Calculations on a surface Zr atom (bonded to 6 O; 1.8 Å below the adsorbate-free surface's top heavy atom) beside reacted HfCp(NMe2)3 (turned into C11H24HfN3 (with H from the slab, on O)) on hydroxylated monoclinic ZrO2(-111) surface (4.5 bridging OH/nm²) (surface coverage 0.75 nm⁻²) with PBEsol ΔSCF on r²SCAN+rVV10 geometries (remark: its lab check passed, but had no case like this; other products may be lower; less sure, as electrons probably drifted into a level that the hole pulls down; less sure for a transition metal in a compound) yield a core-level Zr 3d5/2 binding-energy shift (relative to the substrate's own line) of 0.02 eV.